Computed values

Calculations on the etch step SF4(g) → F (on 1 Al) + SF3 (on 1 O) (SF4 breaking its S-F bond) on Al2O3(1-102) (α phase, clean surface) (1.22 nm² cell) with r2SCAN+rVV10 (remark: not checked against measurements) yield a reaction energy ΔEr (product relative to isolated reactants) of -1.89 eV.